Crystal	Space group	Case	Theory	Computed E_g [eV]
FeHf4	-	(100) surface slab, approx. thickness 12 Å, Zr instead of the outermost Hf	DFT-HSE06	0.0
(11-20)-oriented hexagonal CuPdLa2Ge2 surface	P-6m2	film 6.4 angstroms in thickness	DFT-HSE06	0.0